Simulation summary

## atomic Cl adsorbed on bare cubic TaN(100), distorted, coverage 0.65 per nm²
vdW-DF2 results
remark: the thin slab distorts; the surface is metastable, as it has a lower form
minimum Cl-Ta distance between adsorbate Cl and surface Ta: 2.43 angstrom

## the reactant complex of the gas-phase reaction Mo(MeCp)(CO)(NO) + Si(OH)2(OSiH3)2 → MoH(OSi(OH)(OSiH3)2)(MeCp)(CO)(NO), singlet; second reactant: a molecular model of a geminal silanol; surface modeled: silica
ωB97X-D3(BJ) results
length of the H–O bond that is cleaved in the reaction: 0.96 angstrom
H-O Mayer bond order (bond broken by the reaction): 0.93
r(Mo–H) for the bond made in the reaction: 4.64 angstrom
Mayer bond order of the Mo–H bond formed in the reaction: 0.00
r(Mo–O) for the bond made in the reaction: 4.26 angstrom
Mayer bond order of the Mo–O bond formed in the reaction: 0.00

## Si<sub>40</sub>C<sub>44</sub>H<sub>60</sub> model of a-SiC:H at 42 at% H, reaction Si-H + H2O → Si-OH + H2 of one molecule with one Si-H bond, at one 1.48 Å bond picked as typical, with the attacked Si bonded to H at 1.48, C at 1.87, C at 1.89 and C at 1.90 Å, and the leaving H to 1 Si
PBE0-D3(BJ) on r2SCAN+rVV10 geometries results
remark: the glass is a bond-switching model
calculated zone-center band gap of the bare supercell before adding the molecule: 4.57 eV
calculated E<sub>g</sub> (supercell, Γ, pre-reaction complex): 4.56 eV
calculated zone-centre energy gap of the cell at the reaction's saddle point: 3.89 eV
calculated product-state energy gap of the cell at the Gamma point: 4.59 eV

## silicon, complex of a Se substitutional and an O interstitial defect, charge +1, Cs symmetry, atom: the defect's O, with 2 Si as neighbours
r2SCAN results
Si–O–Si bond angle: 154 °

## NH<sub>2</sub>/NH-terminated amorphous Si<sub>3</sub>N<sub>4</sub> (4.3 NH<sub>2</sub>/nm², 4.3 NH/nm²), reaction N-H* + SiH3(NSi2H6) → N-SiH3* + disilazane, 1.16 nm² cell, gas at 10 Pa
transition-state theory on r2SCAN+rVV10 results
remark: this method missed its lab check on sticking probabilities; its edge-sharing tetrahedra may be unusually reactive; one patch of a glass that a learned potential made; the slab has a lower form; with estimated vibrations
log10 of the site-normalized net reaction rate in s⁻¹ at 150 °C, with competing channels neglected: -5.3
log10 of the site-normalized net reaction rate in s⁻¹ at 250 °C, with competing channels neglected: -4.5
log10 of the site-normalized net reaction rate in s⁻¹ at 350 °C, with competing channels neglected: -4.0
log10 of the site-normalized net reaction rate in s⁻¹ at 450 °C, with competing channels neglected: -3.6

## Cu<sub>2</sub>O(100) slab with 5.6 bridge-bonded OH per nm² (native Cu oxide model), reaction AcOH → OAc* + H* (by O-H scission; AcOH = acetic acid), 1.43 nm² cell
r2SCAN+rVV10 results
remark: not checked against measurements
ΔE<sub>rxn</sub> (separated reactants → adsorbed products): -0.54 eV

## InGaZnO<sub>4</sub> in the amorphous phase, Zn atom (with a share of the trapped electrons; neighbours O at 2.02, 2.04 and 2.05 Å; nearest metal In at 2.52 Å; 3.48 Å from the defect) at interstitial H (charge -1; as a hydroxyl; nearest metals Zn at 2.6 Å, Ga at 2.7 Å, In at 2.7 Å, Zn at 2.8 Å and Ga at 2.8 Å)
LAK on r2SCAN geometries results
remark: such values missed their lab check; a learned potential made the glass; metals trap two of the electrons, and in HSE06 such forms are almost never as stable as charge +1
⁶⁷Zn NQCC (C_Q): 29.9 MHz
quadrupolar asymmetry parameter η<sub>Q</sub>: 0.49

## Si cluster model Si(SiH<sub>3</sub>)<sub>2</sub>(OH)-H undergoing Si-H oxidation by aqueous HO<sub>2</sub>⁻, 3 further explicit waters, etchant at 1 mol/L, multistep oxidation
PBE0-D3(BJ)/SMD//B3LYP-D4 results
remark: this method missed its lab check
Gibbs free energy of association of the separated reactants into the reactant complex at 25 °C: -17.2 kJ mol⁻¹
activation free energy from the separated reactants to the first transition state (Si–O bond formation) at 25 °C: 20.1 kJ mol⁻¹
ΔG(INT) vs. separated reactants (adduct, 25 °C): 7.8 kJ mol⁻¹
ΔG(TS2) vs. separated reactants (O–H formation, Si–H and O–O scission, H transfer, 25 °C): 35.9 kJ mol⁻¹
ΔG<sub>PC</sub> relative to isolated reactants (T = 25 °C): -442.7 kJ mol⁻¹

## Sn-doped rutile TiO<sub>2</sub> (1 Sn replacing Ti in 8 formula units), (110) film at 0% biaxial strain, space group C2/m
r2SCAN+rVV10 results
remark: not checked against measurements
effective CN of Sn atoms: 6
maximum Sn displacement from the ideal position: 0.00 angstrom
maximum O displacement from the ideal position: 0.09 angstrom

## o-Hf<sub>0.5</sub>Zr<sub>0.5</sub>O<sub>2</sub> (Pca2₁, polar), (001) film at +3% biaxial strain, one quasi-random Hf16Zr16O64 cell, single domain, axis 1 the long one and 3 along the polarization as counted from fluorite
LDA results
remark: not checked against measurements
effective piezoelectric coefficient d<sub>33</sub>,f of a clamped film along the film normal: -7.46 pm/V

## reaction of adsorbed HI with adsorbed O to give adsorbed OH and adsorbed I on the (100) surface of CoSi terminated by both Co and Si
optB88-vdW//rev-vdW-DF2 results
remark: the same calculation in rev-vdW-DF2 missed its lab check
activation energy relative to the separately adsorbed reactants: 0.25 eV

## amorphous In-Ga-Zn oxide (In:Ga:Zn = 4:2:3), O atom (bonded to 1 In, 1 Ga and 1 Zn; 2.30 Å from the defect) at interstitial H (charge +1; as a hydroxyl; nearest metals Zn at 2.5 Å, In at 2.6 Å, Ga at 2.6 Å, In at 3.3 Å and Ga at 3.4 Å)
HSE06 on r2SCAN geometries results
remark: such values missed their lab check; a learned potential made the glass; includes a lasting rearrangement of the glass
¹⁷O C_Q: 4.18 MHz

## low-cristobalite SiO<sub>2</sub> (101) facet terminated by single silanols at 4.9/nm², C atom (in C3H9O3Si; bonded to 3 H and Si; one of 2 alike) of the adsorbed product of the step O-SiMe3* + O3 → O-SiMe2(OOOMe)* (earlier: SiMe3(NMe2) binds at O-H and loses NMe2 as HNMe2), coverage 0.61 per nm²
r2SCAN+rVV10 results
remark: the product may have lower forms
internuclear distance of the carbon-hydrogen bond: 1.09 angstrom
internuclear distance of the carbon-silicon bond: 1.84 angstrom
vertical position with respect to the top non-H surface atom prior to adsorption: 1.4 angstrom

## bare NiAl(110), C atom (bonded to 2 H, N and C; one of 2 alike) of intact adsorbed HNEt2, coverage 1.08 per nm²
PBEsol ΔSCF on r2SCAN+rVV10 geometries results
remark: not checked against measurements; the hole is probably overscreened in this small cell
core-level C 1s binding-energy shift (relative to C bonded to 2 H, N and C in gaseous HNEt2, after adding the adsorbate-free surface's work function): -0.50 eV

## polar orthorhombic (Pca21) ZrO2 with Mg on 3.12% of the cation sites and compensating vacancies on 1.56% of the O sites, (001) film at 0% biaxial strain, one quasi-random Zr31MgO63 cell
r2SCAN results
remark: not checked against measurements
cell length a: 5.277 angstrom
b lattice parameter: 5.070 angstrom
c-axis length: 5.107 angstrom

## rock salt ZnO with Li on 8.33% of the cation sites and In on 8.33% of the cation sites, stress-free, one quasi-random Zn40Li4In4O48 cell
r2SCAN+rVV10 results
mean atomic charge of Zn from Bader analysis: 1.33 e
mean atomic charge of In from Bader analysis: 1.92 e
mean atomic charge of Li from Bader analysis: 0.91 e
mean atomic charge of O from Bader analysis: -1.34 e

## coherently strained Au film on bare TaC(100)
RPBE results
remark: the same calculation in r2SCAN+rVV10 missed its lab check on wetting
per-atom energy of deposited monolayer 1 relative to the unstrained bulk metal (negative if the film wets the substrate): 0.32 eV
energy change per atom on transferring metal from its unstrained bulk to monolayer 2: 0.00 eV
energy change per atom on transferring metal from its unstrained bulk to monolayer 3: -0.05 eV
difference in surface energy between the 1 ML-covered and clean substrate, film atoms referenced to the bulk metal: 0.52 J m⁻²
energy released per atom on forming the first monolayer from free gas-phase atoms (positive if exothermic): 2.13 eV

## clean Pt(111), MoCl5 adsorbed on a full inhibitor layer of aniline (bound by aniline → aniline*; 1.8 per nm²), less one molecule per cell,, 1.67 nm² cell
r2SCAN+rVV10 results
remark: not checked against measurements
E<sub>ads</sub> of the molecule (negative = bound): -3.80 eV

## H<sub>2</sub>S adsorbed on Co(0001) bearing a monolayer H overlayer in fcc hollows, coverage 1.19 per nm², intact
r2SCAN+rVV10 results
shortest adsorbate-surface S(ads)···H(surf) contact (non-bonded): 2.87 angstrom
maximum change in S–H bond length upon adsorption: 0.003 angstrom

## alpha-Ga2O3 (space group R-3c), C on O's site, charge +4, C relaxed off the site, like an interstitial beside a vacancy, no free-carrier scattering, 1e20 defects/cm³, averaged over directions
HSE06 (partly with r2SCAN force constants) + T-matrix and Boltzmann transport results
remark: the same calculation in r2SCAN missed its lab check on dopants that give free carriers; the defect's scattering is probably a little low
lattice thermal conductivity (LTC) at T = 200 K: 12.3 W/m-K
lattice thermal conductivity (LTC) at T = 400 K: 7.28 W/m-K
lattice thermal conductivity (LTC) at T = 600 K: 5.38 W/m-K

## monoclinic ZrO<sub>2</sub>(-111) hydroxylated to 4.5 bridged OH groups/nm², S atom (in CH3S; bonded to C, and to Zr of the surface; accepting an H bond from O) of reacted MeSH (split into CH3S (on Zr) and H (on O)), coverage 0.75 per nm²
HSE06 ΔSCF on r2SCAN+rVV10 geometries results
remark: its lab check passed, but had no case like this; other products may be lower
S 2p3/2 binding energy (referenced to the vacuum level of the adsorbate-free surface, calibrated to one measured line): 166.01 eV

## clean Cu(111), reaction [C4H10O3P]* + Ru(dmbd)(CO)3 → [C4H10O3P]Ru(dmbd)(CO)2* + CO (Ru(dmbd)(CO)3 = tricarbonyl(2,3-dimethylbutadiene)ruthenium) at a full inhibitor layer of butylphosphonic acid (bound by BuPO3H2 → PC4H10O3* + ½ H2; 5.4 per nm²), 1.48 nm² cell, gas at 10 Pa
transition-state theory on r2SCAN+rVV10 results
remark: not checked against measurements; from a constrained structure, not a true saddle; with estimated vibrations
log10 of the frequency factor for reaction of the adsorbed molecule in s⁻¹ at 250 °C: 11.1
log10 of the surface reaction rate constant relative to the adsorbed state, k in s⁻¹, T = 250 °C: -45.6

## Si<sub>0.5</sub>Ge<sub>0.5</sub>(100)-(2×1) slab with every dimer atom bonded to a single Cl, etch step Cl2(g) → Cl (held as an anion, near the surface but with no covalent bond to it) + Cl (on the site's own Si and its neighbour Ge), with the surface's Si-Ge parted (the first reaction of Cl2 near the Si-Si back bond of (*Ge)(*GeCl)(*Si)SiCl), 1.22 nm² cell
r2SCAN+rVV10 results
remark: this method missed its lab check on barriers; another bond may react more easily; one random arrangement of the alloy
intrinsic activation energy (relative to the adsorbed reactant): 0.53 eV
transition-state energy relative to the separated reactants: 0.33 eV
barrier height for the reverse reaction: 0.62 eV
effective barrier, defined as the largest rise from any state to a later state: 0.53 eV

## In<sub>2</sub>O<sub>3</sub> in the amorphous phase, H atom (of a hydroxyl; nearest O at 0.992 and 1.81 Å; its O has In at 2.19 Å (which has 5 O), In at 2.34 Å (6 O), In at 2.37 Å (6 O)) at interstitial H (charge -1; as a hydroxyl; nearest metals In at 2.6 Å, In at 2.7 Å, In at 3.0 Å, In at 3.2 Å and In at 3.2 Å)
LAK on r2SCAN geometries results
remark: such values missed their lab check, which had only other elements; a learned potential made the glass; it may ionize in a larger cell; metals trap two of the electrons, and in HSE06 such forms are almost never as stable as charge +1; includes a lasting rearrangement of the glass
NQCC C_Q for ²H: 0.216 MHz
quadrupolar asymmetry parameter η<sub>Q</sub>: 0.08

## gaseous cyclohexanone
B2GP-PLYP-D3(BJ)//ωB97X-D3(BJ) results
vertical ionisation energy (VIE): 9.31 eV
AIE: 9.10 eV

## CH<sub>3</sub>F on clean α-Al<sub>2</sub>O<sub>3</sub>(0001), coverage 0.73 per nm², intact
r2SCAN+rVV10 results
remark: not checked against measurements
adsorption energy, defined as E(adsorbate/surface) − E(surface) − E(free adsorbate): -1.08 eV

## S substituting for Cu at the (211) twin boundary in θ-CuAl2, one solute atom per 0.74 nm²
r2SCAN results
remark: not checked against measurements
Rice-Wang embrittlement energy per solute atom, signed negative for embrittlers and positive for cohesion enhancers, solute at its lowest-energy site on either fracture surface: -2.62 eV
W<sub>sep</sub>(segregated) − W<sub>sep</sub>(clean), solute at the lowest-energy site on either fracture surface: -0.57 J m⁻²
solute segregation energy to the free surface of CuAl<sub>2</sub>, substitutional bulk reference, most favourable site on either fracture surface (negative favours segregation): -3.12 eV

## nickel monosilicide (space group Pnma), 0.2 at.% excess Si
RPBE + dilute-defect thermodynamics results
remark: the same calculation in r2SCAN missed its lab check on diffusion in compounds; a lower path may exist
total effective barrier to diffusion via V_Ni in the a direction at 300 °C, formation and migration included: 2.39 eV
E<sub>a</sub> = E<sub>f</sub> + E<sub>m</sub> for diffusion along [100] mediated by Ni antisite-vacancy pairs at 300 °C, effective value: 7.61 eV
E<sub>a</sub> = E<sub>f</sub> + E<sub>m</sub> for diffusion along [100] mediated by Si antisite-vacancy pairs at 300 °C, effective value: 1.99 eV

## In–S bond in gas-phase InS
PBE0-D3(BJ)//ωB97X-D3(BJ) results
remark: not checked against measurements
bond dissociation energy D_0: 3.09 eV

## gas-phase dissociation Ni(MeCp)(OH) → Ni(OH) + MeCp
PBE0-D3(BJ)//ωB97X-D3(BJ) results
remark: not checked against measurements
bond dissociation energy D_0: 3.42 eV

## gaseous InCl(OEt)⁺, singlet, cation of: chloro(ethoxo)indium
ωB97X-D3(BJ) results
remark: the ion is at best metastable
Hirshfeld atomic charge of In: 1.02 e
Hirshfeld atomic charge of Cl: -0.04 e
net charge on the OC2H5 ligand from Hirshfeld population analysis: 0.02 e

## polar Pca2₁ phase of ZrO<sub>2</sub> with 18.8 cat.% Ce, stress-free, one quasi-random Zr26Ce6O64 cell, uniform polarization reversal through the tetragonal structure
PBEsol results
remark: the same calculation in r2SCAN+rVV10 missed its lab check; real films switch at far lower fields
intrinsic E<sub>c</sub> from the steepest slope of the path (forward): 5.2 MV/cm
intrinsic E<sub>c</sub> from the steepest slope of the path (backward): 5.3 MV/cm